Computed values

Sc2InAlN4 (Pm) was studied in SOGGA, where its lowest optical phonon frequency at Γ (imaginary shown as negative) equals 110.8 1/cm.

Within SevenNet-l3i5 (machine-learned potential), ZnAu2Sn (Pm) (remark: doubtful: it relaxed to a cell whose proportions differ from the given one's by over 8%) is found to have a lowest optical phonon frequency at Γ (imaginary shown as negative) of 37.28 1/cm.

BaMgAsBr (P4/nmm) (-2% biaxial strain in the (110) plane) was studied in DFT (PBEsol), where its lowest optical phonon frequency at Γ (imaginary shown as negative) equals 49.31 1/cm.

Within rVV10, Ni2Se (Cmcm) is found to have a lowest optical phonon frequency at Γ (imaginary shown as negative) of 90.52 1/cm.

ZrAgAl₂ (P4/mmm) was studied in DFT (PBEsol), where its lowest optical phonon frequency at Γ (imaginary shown as negative) equals 109.0 1/cm.

Within r2SCAN meta-GGA, ordered Al₀.₆In₀.₄As (Imm2) is found to have a lowest optical phonon frequency at Γ (imaginary shown as negative) of 52.85 1/cm.

Within r2SCAN meta-GGA, V4WRu (Cmmm) is found to have a lowest optical phonon frequency at Γ (imaginary shown as negative) of 179.7 1/cm.

Within r2SCAN meta-GGA, ordered Mg₀.₅Cd₀.₂₅Zn₀.₂₅Se (Cm) is found to have a lowest optical phonon frequency at Γ (imaginary shown as negative) of 44.88 1/cm, an orientationally averaged electronic relative permittivity ε_r,∞ of 5.186 and an isotropically averaged refractive index n(λ → ∞) of 2.277.

chalcopyrite magnesium silicon arsenide (+1.5% biaxial strain in the (001) plane) was studied in DFT (PBEsol), where its lowest optical phonon frequency at Γ (imaginary shown as negative) equals 73.45 1/cm.

Within DFT (PBEsol), CsGaTe2 (C2/c) (on the lattice of CsGaSe2) is found to have a lowest optical phonon frequency at Γ (imaginary shown as negative) of 42.51 1/cm.

Within r2SCAN meta-GGA, Ba₂OsBiO₆ (R3̄) (+1.5% uniaxial strain along [1-100], other dimensions held) (remark: not the ground state) is found to have a lowest optical phonon frequency at Γ (imaginary shown as negative) of 45.99 1/cm.

Within DFT-LDA, LaCoH6 (R-3m) (-0.5% biaxial strain in the (0001) plane) is found to have a lowest optical phonon frequency at Γ (imaginary shown as negative) of 109.6 1/cm, an orientationally averaged electronic relative permittivity ε_r,∞ of 8.770, an isotropically averaged refractive index n(λ → ∞) of 2.962 and a birefringence Δn (n_e − n_o) of 0.045.

WRu₃Al₂ (P4/mmm) was studied in DFT (PBEsol), where its lowest optical phonon frequency at Γ (imaginary shown as negative) equals 108.7 1/cm.

Within rVV10, Zr₃S₅Se (Cm) (on the lattice of Sn3S5Se) is found to have a lowest optical phonon frequency at Γ (imaginary shown as negative) of 58.37 1/cm.

Within r2SCAN meta-GGA, BaZrV₂O₈ (P3̄m1) is found to have a lowest optical phonon frequency at Γ (imaginary shown as negative) of 20.19 1/cm.

Within rigid-ion Morse (force field), Ruddlesden-Popper barium orthostannate (+4.5% shear strain between [001] and [100]) is found to have a lowest optical phonon frequency at Γ (imaginary shown as negative) of 86.40 1/cm.